Computed values

| formula | symmetry | theory | remark | net spin moment [μB per atom] |
|---|---|---|---|---|
| NaLiWO4 | Imma, #74 | r2SCAN meta-GGA | - | 0.00 |
| MoTcAlSi2 | I4mm | r2SCAN meta-GGA | the magnetic order is undecided | 0.11 |
| CaSnS2 | Pm, #6 | r²SCAN+rVV10 | - | 0.00 |
| Ca2Pd2Sn | Fdd2, #43 | r2SCAN meta-GGA | - | 0.00 |
| TlBaBiCl6 | P3 | r²SCAN+rVV10 | - | 0.00 |
| zirconium tetrabromide | P2/c, #13 | HSE06+D3 | - | 0.00 |
| TiSiTe | I4/mmm, #139 | r²SCAN+rVV10 | - | 0.00 |
| LuCuO2 | R-3m, #166 | r²SCAN+rVV10 | - | 0.00 |
| Na2Nb4O11 | Cmm2, #35 | DFT-LDA | - | 0.00 |
| TlCu2TaS4 | Ama2 | r²SCAN+rVV10 | - | 0.00 |
| hexagonal zinc indium sulfide | P63mc, #186 | HSE06+D3 | - | 0.00 |
| potassium bismuth sulfide | R-3m, #166 | r2SCAN meta-GGA | - | 0.00 |
| Li2BaGe | Pmmn, #59 | r²SCAN+rVV10 | - | 0.00 |
| AgSn4Te4I | P3m1, #156 | r²SCAN+rVV10 | - | 0.00 |
| Cs6HgSe4 | P63mc, #186 | r²SCAN+rVV10 | - | 0.00 |
| CaScIr5P2 | P4/mmm | DFT (PBEsol) | - | 0.00 |
| CaPt2Be2 | I4/mmm, #139 | r2SCAN meta-GGA | - | 0.00 |
| cubic potassium hexachlorohafnate | - | r²SCAN+rVV10 | - | 0.00 |
| GaAlF6 | R-3, #148 | r²SCAN+rVV10 | - | 0.00 |
| SnAsPS | Pmn21, #31 | r²SCAN+rVV10 | - | 0.00 |
| SeO2 | Cc | DFT (PBEsol) | - | 0.00 |
| TaNi4 | I4/m, #87 | r2SCAN meta-GGA | - | 0.07 |
| Li2NiF4 | I4/mmm | r2SCAN meta-GGA | - | 0.00 |
| BBO | Aea2, #41 | r2SCAN meta-GGA | - | 0.00 |